First-principles data

[HSE06 + Boltzmann transport with a constant mean free path] ZrCuSi [Pnma], r2SCAN structure, axes b < a < c (remark: the same calculation in r2SCAN missed its lab check): ordinary weak-field Hall coefficient at 295 K (negative if electron-like) (field along a) = 3.16 ×10⁻¹⁰ m³/C, ordinary weak-field Hall coefficient at 295 K (negative if electron-like) (field along b) = 4.44 ×10⁻¹⁰ m³/C, ordinary weak-field Hall coefficient at 295 K (negative if electron-like) (field along c) = 1.22 ×10⁻¹⁰ m³/C, ordinary weak-field Hall coefficient at 295 K (negative if electron-like) (averaged over directions) = 2.94 ×10⁻¹⁰ m³/C
[LAK + Boltzmann transport with a constant mean free path] Li₃Au [Fm3̄m, cubic], r2SCAN lattice parameters and atomic positions (remark: the same calculation in r2SCAN missed its lab check; the lattice has imaginary phonons at 295 K in one or more functionals; the mean Hall coefficient's sign depends on the scattering that is assumed): ordinary weak-field Hall coefficient at 295 K (negative if electron-like) = -0.121 ×10⁻¹⁰ m³/C
[HSE06 + Boltzmann transport with a constant mean free path] La₂Rh₂In [P4/mbm, tetragonal], r2SCAN lattice parameters and atomic positions (remark: the same calculation in r2SCAN missed its lab check): ordinary weak-field Hall coefficient at 295 K (negative if electron-like) (field along a) = -2.00 ×10⁻¹⁰ m³/C, ordinary weak-field Hall coefficient at 295 K (negative if electron-like) (field along c) = -4.55 ×10⁻¹⁰ m³/C, ordinary weak-field Hall coefficient at 295 K (negative if electron-like) (averaged over directions) = -2.85 ×10⁻¹⁰ m³/C
[PBEsol + Boltzmann transport with a constant mean free path] AuTe₂I [Pmma, orthorhombic], r2SCAN-optimized geometry with lattice parameters b < c < a (remark: the same calculation in r2SCAN missed its lab check; without dispersion, so weakly bound layers or chains may lie too far apart; its Fermi surface is small, so slight doping could change this greatly; so anisotropic that a polycrystal's value can lie far from the mean): ordinary weak-field Hall coefficient at 295 K (negative if electron-like) (field along a) = 51.4 ×10⁻¹⁰ m³/C, ordinary weak-field Hall coefficient at 295 K (negative if electron-like) (field along b) = -246 ×10⁻¹⁰ m³/C, ordinary weak-field Hall coefficient at 295 K (negative if electron-like) (field along c) = -74.7 ×10⁻¹⁰ m³/C, ordinary weak-field Hall coefficient at 295 K (negative if electron-like) (averaged over directions) = -89.7 ×10⁻¹⁰ m³/C
[r²SCAN+SOC + Boltzmann transport with a constant mean free path] TiPt₈ [I4/mmm, tetragonal], r2SCAN lattice parameters and atomic positions (remark: the same calculation in r2SCAN missed its lab check; the mean Hall coefficient's sign depends on the scattering that is assumed): ordinary weak-field Hall coefficient at 295 K (negative if electron-like) (field along a) = 0.046 ×10⁻¹⁰ m³/C, ordinary weak-field Hall coefficient at 295 K (negative if electron-like) (field along c) = -0.495 ×10⁻¹⁰ m³/C, ordinary weak-field Hall coefficient at 295 K (negative if electron-like) (averaged over directions) = -0.134 ×10⁻¹⁰ m³/C
[r²SCAN + Boltzmann transport with a constant mean free path] La₅Ni₂Al₃ [Cmcm, orthorhombic], r2SCAN-optimized geometry with lattice parameters b < c < a (remark: this method missed its lab check; the mean Hall coefficient's sign depends on the scattering that is assumed; the bands' parts of the mean Hall coefficient nearly cancel, so unequal scattering could change even its sign): ordinary weak-field Hall coefficient at 295 K (negative if electron-like) (field along a) = 4.29 ×10⁻¹⁰ m³/C, ordinary weak-field Hall coefficient at 295 K (negative if electron-like) (field along b) = 0.329 ×10⁻¹⁰ m³/C, ordinary weak-field Hall coefficient at 295 K (negative if electron-like) (field along c) = 5.13 ×10⁻¹⁰ m³/C, ordinary weak-field Hall coefficient at 295 K (negative if electron-like) (averaged over directions) = 3.25 ×10⁻¹⁰ m³/C
[LAK + Boltzmann transport with a constant mean free path] Zr₅Sn₃Si [P6₃/mcm, hexagonal], r2SCAN lattice parameters and atomic positions (remark: the same calculation in r2SCAN missed its lab check; so anisotropic that a polycrystal's value can lie far from the mean): ordinary weak-field Hall coefficient at 295 K (negative if electron-like) (field along a) = -1.17 ×10⁻¹⁰ m³/C, ordinary weak-field Hall coefficient at 295 K (negative if electron-like) (field along c) = -2.11 ×10⁻¹⁰ m³/C, ordinary weak-field Hall coefficient at 295 K (negative if electron-like) (averaged over directions) = -1.48 ×10⁻¹⁰ m³/C
[PBEsol + Boltzmann transport with a constant relaxation time] monoclinic Ni₄B₃, geometry optimized at the r²SCAN level, axis convention b < a < c (remark: the same calculation in r2SCAN missed its lab check on Hall coefficients for a constant mean free path; a component's sign depends on the scattering that is assumed): ordinary weak-field Hall coefficient at 295 K (negative if electron-like) (averaged over directions) = 0.760 ×10⁻¹⁰ m³/C
[HSE06 + Boltzmann transport with a constant mean free path] B2 ScIr, r2SCAN lattice parameters and atomic positions (remark: the same calculation in r2SCAN missed its lab check): ordinary weak-field Hall coefficient at 295 K (negative if electron-like) = -3.69 ×10⁻¹⁰ m³/C
[LAK + Boltzmann transport with a constant relaxation time] TaNiTe₂ [Pmna, orthorhombic], r2SCAN-relaxed structure, c < b < a (remark: the same calculation in r2SCAN missed its lab check on Hall coefficients for a constant mean free path; without dispersion, so weakly bound layers or chains may lie too far apart; so anisotropic that a polycrystal's value can lie far from the mean): ordinary weak-field Hall coefficient at 295 K (negative if electron-like) (field along a) = -9.01 ×10⁻¹⁰ m³/C, ordinary weak-field Hall coefficient at 295 K (negative if electron-like) (field along b) = 5.01 ×10⁻¹⁰ m³/C, ordinary weak-field Hall coefficient at 295 K (negative if electron-like) (field along c) = -16.5 ×10⁻¹⁰ m³/C, ordinary weak-field Hall coefficient at 295 K (negative if electron-like) (averaged over directions) = -6.84 ×10⁻¹⁰ m³/C
[LAK + Boltzmann transport with a constant mean free path] Ta6S [P-1], r2SCAN structure, axes a < c < b (remark: the same calculation in r2SCAN missed its lab check; the mean Hall coefficient's sign depends on the scattering that is assumed): ordinary weak-field Hall coefficient at 295 K (negative if electron-like) (averaged over directions) = 3.03 ×10⁻¹⁰ m³/C
[PBEsol + Boltzmann transport with a constant relaxation time] Lu₆Ni₂Sn [Immm, orthorhombic], structure optimized with r2SCAN, axes chosen so that c > b > a (remark: the same calculation in r2SCAN missed its lab check on Hall coefficients for a constant mean free path): ordinary weak-field Hall coefficient at 295 K (negative if electron-like) (field along a) = 1.42 ×10⁻¹⁰ m³/C, ordinary weak-field Hall coefficient at 295 K (negative if electron-like) (field along b) = -2.02 ×10⁻¹⁰ m³/C, ordinary weak-field Hall coefficient at 295 K (negative if electron-like) (field along c) = -2.28 ×10⁻¹⁰ m³/C, ordinary weak-field Hall coefficient at 295 K (negative if electron-like) (averaged over directions) = -0.962 ×10⁻¹⁰ m³/C
[r²SCAN + Boltzmann transport with electron-phonon scattering] A15 Mo₃Ga (remark: this method missed its lab check on Hall coefficients for a constant mean free path): ordinary weak-field Hall coefficient at 295 K (negative if electron-like) = -0.537 ×10⁻¹⁰ m³/C, phonon-limited Hall mobility at 295 K = 2.1 cm²/(V s)
[r²SCAN + Boltzmann transport with a constant mean free path] Nb2Be17 [R-3m], r2SCAN structure (remark: this method missed its lab check): ordinary weak-field Hall coefficient at 295 K (negative if electron-like) (field along a) = 4.11 ×10⁻¹⁰ m³/C, ordinary weak-field Hall coefficient at 295 K (negative if electron-like) (field along c) = 0.694 ×10⁻¹⁰ m³/C, ordinary weak-field Hall coefficient at 295 K (negative if electron-like) (averaged over directions) = 2.97 ×10⁻¹⁰ m³/C
[LAK + Boltzmann transport with a constant mean free path] BaAu₂Sb₂ [P2₁/m, monoclinic], geometry optimized at the r²SCAN level, axis convention b < a < c (remark: the same calculation in r2SCAN missed its lab check; without dispersion, so weakly bound layers or chains may lie too far apart; so anisotropic that a polycrystal's value can lie far from the mean): ordinary weak-field Hall coefficient at 295 K (negative if electron-like) (averaged over directions) = 3.30 ×10⁻¹⁰ m³/C
[LAK + Boltzmann transport with a constant mean free path] ZrGeTe [P4/nmm, tetragonal], r2SCAN lattice parameters and atomic positions (remark: the same calculation in r2SCAN missed its lab check; so anisotropic that a polycrystal's value can lie far from the mean): ordinary weak-field Hall coefficient at 295 K (negative if electron-like) (field along a) = -19.6 ×10⁻¹⁰ m³/C, ordinary weak-field Hall coefficient at 295 K (negative if electron-like) (field along c) = 1.60 ×10⁻¹⁰ m³/C, ordinary weak-field Hall coefficient at 295 K (negative if electron-like) (averaged over directions) = -12.6 ×10⁻¹⁰ m³/C